First-principles data

## Sc4IrCu2Zn (space group R-3m)
PET-OMAD-S (machine-learned potential) results
lowest Γ-point phonon frequency excluding acoustic modes (imaginary reported as negative): 82.27 cm-1